Computed values

EuAgSeF [P4/nmm] was studied in LDA+U, where its magnetic moment equals 1.8 μB/atom. Within r2SCAN+rVV10, FeCdSn2SbAs3 [Cm, no. 8] (remark: not the ground state) is found to have a magnetic moment of 0.5 μB/atom. GdCo2Si2 [I4/mmm, no. 139] was studied in GGA-PBEsol, where its magnetic moment equals 0.0 μB/atom. Within DFT-LDA, NiCu2In [P4/mmm, no. 123] (at the lattice parameters of NiCu2Al) is found to have a magnetic moment of 0.0 μB/atom. MnAl2 [P4/mmm, no. 123] was studied in HSE03, where its magnetic moment equals 1.0 μB/atom. Within r2SCAN+SOC, In2CoSn [P63/mmc, no. 194] is found to have a magnetic moment of 0.3 μB/atom. MoSn2Se6 [C2/m] was studied in HISS, where its magnetic moment equals 0.2 μB/atom. Within GGA-PBEsol, TiSTe [P-6m2, no. 187] is found to have a magnetic moment of 0.0 μB/atom.